* GdSeF in P4/nmm, No. 129: PBEsol magnetic moment 2.33 μB/atom
* CuAu-ordered copper indium sulfide in P4̄m2, No. 115: TASK hole mass (harmonic mean over directions) 0.410 m_e [expt.: CuInS2 (roquesite, I-42d): hole mass = 1.3 m_e (Hall effect)]